{"formula": "orthorhombic SmRhZn", "sg": "Pnma", "xc": "r2SCAN meta-GGA", "interband imaginary permittivity ε″ at 0.5 eV": 69, "interband imaginary permittivity ε″ at 0.75 eV": 46, "interband imaginary permittivity ε″ at 1 eV": 35, "interband imaginary permittivity ε″ at 1.25 eV": 27, "interband imaginary permittivity ε″ at 1.5 eV": 24, "interband imaginary permittivity ε″ at 2 eV": 23}
{"formula": "trigonal HfZrSbAs", "sg": "P-3m1", "xc": "r2SCAN meta-GGA", "interband imaginary permittivity ε″ at 3 eV": 15, "interband imaginary permittivity ε″ at 5 eV": 9.2}
{"formula": "orthorhombic CaPt5Ge2", "sg": "Immm", "xc": "r2SCAN meta-GGA", "interband imaginary permittivity ε″ at 0.5 eV": 47, "interband imaginary permittivity ε″ at 0.75 eV": 43, "interband imaginary permittivity ε″ at 1 eV": 36, "interband imaginary permittivity ε″ at 1.25 eV": 31, "interband imaginary permittivity ε″ at 1.5 eV": 25, "interband imaginary permittivity ε″ at 2 eV": 21}
{"formula": "tetragonal Ca2YSnN", "sg": "P4/mmm", "xc": "r2SCAN meta-GGA", "interband imaginary permittivity ε″ at 0.5 eV": 7.9, "interband imaginary permittivity ε″ at 0.75 eV": 9.4, "interband imaginary permittivity ε″ at 1 eV": 9.9, "interband imaginary permittivity ε″ at 1.25 eV": 9.5, "interband imaginary permittivity ε″ at 1.5 eV": 9.0, "interband imaginary permittivity ε″ at 2 eV": 9.4}
{"formula": "monoclinic Ca2ScHfP4", "sg": "P2/m", "xc": "r2SCAN meta-GGA", "interband imaginary permittivity ε″ at 3 eV": 5.3, "interband imaginary permittivity ε″ at 5 eV": 9.1}
{"formula": "tetragonal WPt6Cu", "sg": "P4/mmm", "xc": "r2SCAN meta-GGA", "interband imaginary permittivity ε″ at 0.5 eV": 57, "interband imaginary permittivity ε″ at 0.75 eV": 85, "interband imaginary permittivity ε″ at 1 eV": 66, "interband imaginary permittivity ε″ at 1.25 eV": 52, "interband imaginary permittivity ε″ at 1.5 eV": 45, "interband imaginary permittivity ε″ at 2 eV": 51}
{"formula": "tetragonal Pd4Ag4Au5", "sg": "I4/m", "xc": "r2SCAN meta-GGA", "interband imaginary permittivity ε″ at 3 eV": 9.1, "interband imaginary permittivity ε″ at 5 eV": 4.7}
{"formula": "CaMg", "sg": "Pm-3m", "xc": "r2SCAN meta-GGA", "interband imaginary permittivity ε″ at 3 eV": 5.5, "interband imaginary permittivity ε″ at 5 eV": 1.8}
{"formula": "LaGeSi", "sg": "Immm", "xc": "r2SCAN meta-GGA", "interband imaginary permittivity ε″ at 3 eV": 12, "interband imaginary permittivity ε″ at 5 eV": 7.9}
{"formula": "tetragonal CaPt2InSi", "sg": "P4/nmm", "xc": "r2SCAN meta-GGA", "interband imaginary permittivity ε″ at 0.5 eV": 76, "interband imaginary permittivity ε″ at 0.75 eV": 51, "interband imaginary permittivity ε″ at 1 eV": 36, "interband imaginary permittivity ε″ at 1.25 eV": 21, "interband imaginary permittivity ε″ at 1.5 eV": 15, "interband imaginary permittivity ε″ at 2 eV": 13}
{"formula": "Ca2Ni3PtSi4", "sg": "P-4m2", "xc": "r2SCAN meta-GGA", "interband imaginary permittivity ε″ at 3 eV": 8.1, "interband imaginary permittivity ε″ at 5 eV": 6.3}
{"formula": "tetragonal VRhAl5", "sg": "P4/mmm", "xc": "r2SCAN meta-GGA", "interband imaginary permittivity ε″ at 0.5 eV": 30, "interband imaginary permittivity ε″ at 0.75 eV": 27, "interband imaginary permittivity ε″ at 1 eV": 18, "interband imaginary permittivity ε″ at 1.25 eV": 18, "interband imaginary permittivity ε″ at 1.5 eV": 18, "interband imaginary permittivity ε″ at 2 eV": 17}
{"formula": "CrIr5P", "sg": "P4/mmm", "xc": "r2SCAN meta-GGA", "interband imaginary permittivity ε″ at 0.5 eV": 75, "interband imaginary permittivity ε″ at 0.75 eV": 65, "interband imaginary permittivity ε″ at 1 eV": 57, "interband imaginary permittivity ε″ at 1.25 eV": 46, "interband imaginary permittivity ε″ at 1.5 eV": 41, "interband imaginary permittivity ε″ at 2 eV": 27}
{"formula": "orthorhombic MgPt2", "sg": "Cmcm", "xc": "r2SCAN meta-GGA", "interband imaginary permittivity ε″ at 3 eV": 13, "interband imaginary permittivity ε″ at 5 eV": 5.6}
{"formula": "Zr4C2SbP", "sg": "P-6m2", "xc": "r2SCAN meta-GGA", "interband imaginary permittivity ε″ at 3 eV": 11, "interband imaginary permittivity ε″ at 5 eV": 9.7}
{"formula": "L21 DyAg2In", "xc": "r2SCAN meta-GGA", "interband imaginary permittivity ε″ at 3 eV": 11, "interband imaginary permittivity ε″ at 5 eV": 7.2}